First-principles data

r2SCAN meta-GGA gives triclinic BGGS in P1 a 5p orbital population per Ba atom (occupied states) of 6.0, an occupied Ba 5p band centre relative to the VBM of -12.34 eV, a 4s orbital population per Ga atom (occupied states) of 1.0, an occupied Ga 4s band centre relative to the VBM of -7.28 eV, a 4p orbital population per Ga atom (occupied states) of 1.7 and a 4s orbital population per Ge atom (occupied states) of 1.2.